{"compound": "ordered ScAs0.5Sb0.5", "space_group": "C2/m, #12", "method": "SOGGA11", "density of states within about 0.4 eV of the Fermi level [states/eV per atom]": 0.211}
{"compound": "InGaAl3P5", "space_group": "R3m", "system": "(11-20) surface, 3.9 Å film", "method": "r2SCAN", "surface energy [J/m2]": 0.72}
{"compound": "zinc-blende InAs", "space_group": "F-43m", "method": "r2SCAN", "calculated gap between filled and empty levels [eV]": 0.080}
{"compound": "Cu2AlBS4", "space_group": "I-4", "method": "r2SCAN", "lattice constant a [Å]": 5.123, "lattice constant c [Å]": 9.848}
{"compound": "Sc3Ga3Al2N8", "space_group": "Cmm2, #35", "system": "Va_{Ga}^0 (site 2 of 2), 32-atom cell", "method": "r2SCAN+D3(BJ)", "net spin moment of the cell [μB]": 1, "largest spin moment on one atom [μB]": 0.675}
{"compound": "CoAlCl6", "system": "Rh_{Co} in a sheet, 1 in 4", "method": "MACE-MPA-0 (machine-learned potential)", "substitution energy [eV]": -0.36}
{"compound": "ordered Cd0.25Zn0.75S(11-20) surface", "space_group": "R3m, #160", "system": "9.6 Å film", "method": "r2SCAN", "surface energy [J/m2]": 0.44}
{"compound": "La4InCl5", "space_group": "P-1, #2", "system": "Se_{Cl} (site 2 of 3), 1 in 20", "method": "PBEsol", "density of states within about 0.4 eV of the Fermi level [states/eV per atom]": 0.534}